Formula & Space group & Theory & Theoretical energy band gap [eV] \\
\hline
tetragonal Al2Li4SbTe2I3 & P-4m2 & DD-RSH-CAM with spin-orbit coupling & 2.6 \\
cubic Be24Zn7GeTe32 & P-43m & HSEsol & 1.4 \\